Calculated properties

formula & space group & case & method & remark & result \\
\hline
2H-WSe2 & P6_3/mmc, #194 & P_Se–V_W, 2H polytype, at the measured lattice, charge -1, Cs symmetry, local vibrational mode: the highest of 2 & DFT-r2SCAN & the ground state's spin is unsure & share of the mode's kinetic energy (on the defect's P) 0.82; share of the mode's kinetic energy (on a Se 2.33 Å from the defect's P) 0.09; share of the mode's kinetic energy (on a W 2.42 Å from the defect's P, the higher in share of 2 such) 0.05; share of the mode's kinetic energy (on a W 2.42 Å from the defect's P, the lower in share of 2 such) 0.04; angle of the motion from the c axis (for the defect's P) 34 degrees \\
gaseous ZnEt(nPr) & - & name: ethyl(propyl)zinc & G0W0@ωB97X-D3(BJ)//ωB97X-D3(BJ) & - & binding energy of occupied level 1 (counted from the highest, with levels of like energy grouped) 8.8 eV \\
dissociation of adsorbed HCHO into adsorbed HCO and H on C6H6-precovered Mo(110) (1.7 C6H6 per nm²) & - & slab area 1.75 × 10⁻¹⁴ cm² per cell & harmonic transition-state theory on optB88-vdW//rev-vdW-DF2 & the same calculation in rev-vdW-DF2 missed its lab check on clean surfaces' barriers; any barrier to entering the layer is left out & log10 of the reaction probability per collision from the gas (300 °C, if the layer doesn't block it) 0.0 \\
clean AlN(10-10) & - & C atom (bonded to 3 H and C; 2.5 Å above the adsorbate-free surface's top heavy atom) of intact adsorbed AlEt3, at a coverage of 1.08/nm² & r2SCAN on r2SCAN+rVV10 geometries & partly dissociated, with a bond stretched by over 18%; at best metastable, as a reacted form is lower & Bader charge of C (ground state) -0.04 e; Bader charge of C (with the core hole, counting its charge) -1.12 e; adsorbate's gain of Bader electrons with the core hole (which overstates the charge transfer) 0.15 \\
Ga vacancy near the Al2O3/As-terminated In0.5Ga0.5As(001) interface & - & 2.4 Å deep in In0.5Ga0.5As at the lower interface 2, As-terminated In0.5Ga0.5As(001)/Al2O3, 4 As neighbours & DFT-HSE06 & one site in one model; the defect moves or rebonds away from this site & net spin moment (charge state +3) 0.00 μB; shortest distance across the vacancy, As-As (charge state +3) 2.43 Å \\
SiO2 (amorphous, surface OH: 4.1 nm⁻²) & - & band of the O-H stretch of hydrogen-bonded OH bonded to Si (the higher in wavenumber of 2 such; one mode per cell) at the reacting site after the step O-H* + O-Ru(C5H5)* → (O)2Ru* + CpH (earlier: RuCp2 binds at O-H and loses Cp as CpH), computational cell 1.5 nm² in area & DFT-PBEsol & such values missed their lab check in r2SCAN+rVV10; one small patch, and a learned potential made the glass; the product may have lower forms & harmonic wavenumber 3475 cm-1 \\
Al3Ir & P63/mmc & free-standing 0.45 nm diameter [0001] nanowire, 8 atoms per repeat, as Al6Ir2 & DFT-r2SCAN & - & share of the bulk's bonds lost in the ideal cut (bonds of up to 3.06 Å) 57 %; share of undercoordinated atoms in the ideal cut 100 % \\
Ir interstitial in a-MgAl2O4 & - & total charge 0, sample mean over the set of cells & r2SCAN+rVV10 on r2SCAN geometries & not checked against measurements; a learned potential made the glass; a lower path may be missing & barrier to migrate 10 Å from its lowest site 2.56 eV \\
a-HfO2 with F coverage of 6.7 nm⁻² & - & O atom (bonded to C) of intact adsorbed CO2, at a coverage of 0.84/nm² & r2SCAN ΔSCF on r2SCAN+rVV10 geometries & its lab check passed, but had no case like this; one small patch, and a learned potential made the glass; the surface is metastable, as it has a lower form; a bond of the surface opens & initial-state part of the O 1s shift (relative to the substrate's own line) 3.36 eV \\
(100) surface of body-centred tetragonal (P42/mnm) GaN & - & Δμ_H2O = -1.0 eV relative to a free H2O molecule at 0 K, lowest-energy termination found & r2SCAN+rVV10 & this method missed its lab check & surface energy 0.34 J/m² \\
coherent epitaxial film of Al0.25Ga0.75N on the (0001) surface of GaN & - & N atom (bonded to 1 Al at 1.92 Å and 3 Ga at 1.94 to 1.97 Å; 3.2 Å from the defect's centre; 1.0 Å into the Al0.25Ga0.75N from the interface at the Ga face (0001) of GaN) at an N vacancy (charge +1; 1.6 Å into the GaN from the interface at the Ga face (0001) of GaN) in a stack & r2SCAN ΔSCF on HSE06 geometries & atoms' shifts narrowly missed their lab check; one small model of the interface; the alloy is an ordered stand-in & core-level N 1s binding-energy shift (relative to the same atom without the defect) 0.36 eV \\
hydroxylated α-Al2O3(0001), with 15.3 bridging OH per nm² & - & reaction O-H* + O-B(OH)2* → (O)2B(OH)* + H2O (condensation; following O-H* + BCl3 → O-BCl2* + HCl and then O-BCl2* + H2O → O-BCl(OH)* + HCl and then O-BCl(OH)* + H2O → O-B(OH)2* + HCl; the grafted B is bonded to one O of the surface), 1.37 nm² cell & HSE06-D3(BJ)//r2SCAN+rVV10 & not checked against measurements & reaction energy (to the separated products) 1.11 eV; reaction energy (to the separated products, at the best site found) 1.08 eV; reaction energy (to the adsorbed products, before desorption) 1.31 eV \\